Computed values

Q: What does DFT (PBEsol) give for a (1 0 0) slab of Ta2 Ti2 Zn1 (Fmmm, orthorhombic) (5.2 Å thick)?
A: The vacuum work function is 3.77 eV.

Task: estimate the HSE06 hybrid DFT result for a Pd-for-Pt substitution (site 3 of 3) in Co3 Pt5 (P4/mmm, tetragonal) (20% Pd substitution).
Answer: near-Fermi-level density of states (DOS, window half-width ≈ 0.4 eV) 0.357 states/eV per atom, spin polarization near EF -23.97 %, net spin magnetisation per cell 8.2 μ_B and maximum spin magnetic moment on a single atom 2.483 μ_B

Task: estimate the MS1 result for the neutral Pd vacancy (site 2 of 2) in Pd3 Ti5 (P4/mmm, tetragonal) (32 atoms per supercell).
Answer: near-Fermi-level density of states (DOS, window half-width ≈ 0.4 eV) 0.896 states/eV per atom

Task: estimate the DFT (PBEsol) result for HfAu2Zn (Fm-3m).
Answer: ΔHf -0.46 eV atom⁻¹

Task: estimate the TASK result for Ba1 Hf1 O6 Sr1 Zr1 (P2₁, monoclinic).
Answer: calculated widest band gap in the vicinity of the Fermi level 5.010 eV and calculated energy gap between occupied and unoccupied states 5.010 eV

Task: estimate the HSE06 hybrid DFT result for a (0 0 1) slab of indium orthotantalate (C2/m, monoclinic) (6.6 Å thick).
Answer: calculated energy gap 3.63 eV

Task: estimate the HISS+SOC result for a (0 1 0) slab of As1 Sb1 Sn1 Zn1 (Cc, monoclinic) (12.9 Å thick).
Answer: ionisation energy 5.15 eV

Q: What does SOGGA11 give for Mn2PtAg (F222)?
A: The magnetization M is 2.07 Bohr magnetons per atom.

Q: What does r²SCAN+D3(BJ)-ATM give for the neutral P vacancy in B1 P2 Ti6 (P6̄2m, hexagonal) (27 atoms per supercell)?
A: The near-Fermi-level density of states (DOS, window half-width ≈ 0.4 eV) is 0.584 states/eV per atom.

Q: What does SevenNet-l3i5 (machine-learned potential) give for a (0 1 0) slab of Cl1 H1 Ni1 O1 (R3m, rhombohedral) (9.7 Å thick)?
A: The surface energy σ is 0.41 J/m^2.

Task: estimate the DFT (PBEsol) result for a (112̄0) slab of Al1 Ba2 Pt1 (R3m, rhombohedral) (8.9 Å thick).
Answer: surface energy σ 0.55 J/m^2

Q: What does DFT (PBEsol) give for an Ag-for-Cd substitution (next to 1 Se and 3 Te) in Cd2 Hg2 Se1 Te3 (Pm, monoclinic) (1 out of 8)?
A: The substitutional energy is 1.18 eV.

Task: estimate the HSEsol result for the (010) surface of Sr2UCu2S5 (C2/m) (7.8 Å film).
Answer: ionisation energy 4.53 eV

Task: estimate the r²SCAN+rVV10 result for the (001) surface of Ni2AlP (P21/c) (7.8 Å film).
Answer: calculated energy gap 0.00 eV

Task: estimate the HSE06 hybrid DFT result for a (101̄0) slab of Ga4 La1 Ni1 Ru2 (R3̄m, rhombohedral) (3.6 Å thick).
Answer: vacuum work function 3.70 eV

Task: estimate the HISS result for Fe1 Ga1 Mn2 (F4̄3m, cubic).
Answer: calculated energy gap 0.00 eV